Simulation summary

r2SCAN run on perovskite-type NdRh3B (remark: 4f levels left out) finished: calculated bandgap energy = 0.00 eV
r²SCAN+rVV10 run on vacancy-ordered double perovskite potassium hexachlorotitanate finished: net spin moment = 0.00 μB/atom